[r²SCAN on r²SCAN+rVV10 geometries] clean (-111)-oriented monoclinic HfO2 surface, surface O atom (bonded to 3 Hf, and to Mo of the adsorbate; 0.4 Å below the adsorbate-free surface's top heavy atom) beside reacted MoF6 (split into F5Mo (on Hf and O) and F (on Hf)), coverage 0.76 per nm² (remark: other products may be lower): Bader charge of O (ground state) = -1.28 e, Bader charge of O (with the core hole, counting its charge) = -0.82 e
[r²SCAN on r²SCAN+rVV10 geometries] SiO2(101) (α-cristobalite, single SiOH: 4.9 nm⁻²), surface O atom (bonded to Si, and to In of the adsorbate; 0.3 Å below the adsorbate-free surface's top heavy atom) beside reacted InMe2(OiPr) (turned into C5H14InO (with H from the slab, on O)), coverage 0.61 per nm² (remark: other products may be lower): Bader charge of O (ground state) = -1.52 e, Bader charge of O (with the core hole, counting its charge) = -0.86 e
[r²SCAN] α-Al2O3 (space group R-3c), Bi on Al's site, charge 0, atom: O with 4 Al at 1.87 to 2.05 Å, 3.1 Å from the defect: Bader charge of O (ground state) = -1.67 e, change in the Bader charge of O (from the perfect crystal) = 0.00 e